Calculated properties

crystal & space group & system & theory & remark & result \\
\hline
MnN (manganese nitride) & #225 & Br atom occupying a N lattice site, substitution level 1/16 & PBEsol & not the ground state & substitution energy E$_{sub}$ 4.68 eV \\
intermetallic TiAl$_{2}$(10$\bar{1}$0) surface & #194 & 8.8 Å thick film & PET-OMAD-S (machine-learned potential) & - & surface energy 1.59 J/m2 \\
rhombohedral perovskite KNbO$_{3}$ & - & Cd atom occupying a Nb lattice site, substitution level 1/7 & PBEsol & doubtful: the cell isn't fully relaxed & M$_{tot}$ per cell 1.014 μ_B; largest atomic spin magnetic moment 0.112 μ_B \\
intermetallic CaCuBi & #129 & - & HSE12s & - & density of states within about 0.2 eV of the Fermi energy 0.054 states/eV per atom \\
Cs$_{2}$MgI$_{4}$ (cesium magnesium iodide) & #139 & neutral vacancy on the Mg sublattice, simulation box of 35 atoms & DD-RSH-CAM & - & theoretical largest E$_{g}$ near the Fermi energy 4.010 eV; largest atomic spin magnetic moment 0.662 μ_B \\
Mo2Se3Te & P2/m & - & EV93 & - & electron effective mass m* 0.61 mₑ \\
SrSnF$_{6}$ (strontium tin fluoride) & #225 & (0 0 1) surface plane, 17.5 Å thick film & SCAN+rVV10 & - & E$_{vac}$ − E$_{VBM}$ 9.53 eV \\
Sr$_{2}$NiCuP$_{2}$ (strontium nickel copper phosphide) & #187 & (11$\bar{2}$0) surface plane, 4.0 Å thick film & PBEsol+DMFT & - & largest screened d-shell local moment in the paramagnetic phase 0.339 μ_B; maximum short-time (τ = 0) d-shell moment 0.957 μ_B; m*/m$_{band}$ 1.771 \\
YScCu$_{2}$O$_{2}$Se$_{2}$ & #99 & neutral Cu antisite on the Se site (site 2 of 2), 32-atom simulation cell, with respect to the elemental phases & LDA & doubtful: it includes the strain energy of another functional's geometry & E$_{f}$ 3.47 eV \\
intermetallic Ti$_{4}$Al$_{5}$ & #139 & - & r2SCAN & - & a 8.681 Å; c-axis lattice parameter 3.833 Å \\
intermetallic CaPd$_{4}$Ga$_{2}$Al & #166 & neutral Al antisite on the Ga site, simulation box of 32 atoms & r2SCAN & - & density of states within about 0.4 eV of the Fermi energy 0.312 states/eV per atom \\
intermetallic CoNi$_{2}$Cu$_{5}$ & #160 & - & PBEsol & - & bulk modulus K 191 GPa \\
Cs$_{2}$LiCrI$_{6}$ (cesium lithium chromium iodide) & #164 & Se atom occupying an I lattice site, substitution level 1/18 & DD-r2SCANH & - & largest atomic spin magnetic moment 3.355 μ_B \\
Rb$_{2}$HgGeSe$_{4}$ & #82 & Sr atom occupying a Rb lattice site (8-fold site), substitution level 1/8 & r2SCAN & - & substitution energy E$_{sub}$ -0.53 eV \\
SnGe$_{3}$ (tin germanide) & #122 & Sb atom occupying a Sn lattice site, substitution level 1/8 & MS-B86bl & - & density of states within about 0.4 eV of the Fermi energy 0.147 states/eV per atom \\
BaAu$_{2}$SnSb (barium gold tin antimonide) & #119 & - & PBEsol & - & density of states within about 0.2 eV of the Fermi energy 0.361 states/eV per atom; shear modulus (VRH average) 20.47 GPa; aggregate Young's modulus Y (VRH) 55.91 GPa; C$_{11}$ 95.90 GPa; C$_{12}$ 51.93 GPa; C$_{13}$ 62.10 GPa \\
intermetallic FeIr$_{3}$ & #221 & - & HSE06 & - & density of states within about 0.4 eV of the Fermi energy 0.627 states/eV per atom; spin polarisation near the Fermi level 1.75 % \\
In$_{2}$Al$_{2}$N$_{3}$P(11$\bar{2}$0) surface & #156 & 8.5 Å thick film & PBEsol & - & theoretical band gap E$_{g}$ 0.33 eV \\
alpha-V$_{2}$O$_{5}$(1 0 0) surface & #59 & 5.3 Å thick film & LDA & - & E$_{vac}$ − E$_{VBM}$ 8.48 eV \\
YScSi & I4/mmm & (100) surface, 8.3 Å film & MS1 & - & work function 3.22 eV \\
Mo$_{4}$AlGeC$_{2}$ & #187 & neutral interstitial N atom, simulation box of 32 atoms & r2SCAN & - & maximum host-atom displacement 0.117 Å \\
CrPd$_{5}$P (chromium palladium phosphide) & #123 & Se atom occupying a P lattice site, substitution level 1/4 & r2SCAN & - & density of states within about 0.4 eV of the Fermi energy 0.659 states/eV per atom; spin polarisation near the Fermi level 64.01 %; M$_{tot}$ per cell 14.89 μ_B; largest atomic spin magnetic moment 3.639 μ_B \\
intermetallic HfTi$_{2}$Ga$_{2}$ & #127 & - & WC & - & density of states within about 0.2 eV of the Fermi energy 1.005 states/eV per atom \\
Sc6ZrSe8 & I4/mmm & neutral Se vacancy (5-fold site), 30-atom cell, from the pure elements & r2SCAN & doubtful & E$_{f}$ 3.95 eV \\